| crystal | symmetry | theory | result |
|---|---|---|---|
| MgTiN2 | I-42d | DD-RSH-CAM | calculated excess of the least direct gap over the band gap by DD-RSH-CAM 0.52 eV |
| BiYSe2 | #166 | r²SCAN+rVV10, from the Fermi surface | mean plasma frequency 3.61 eV |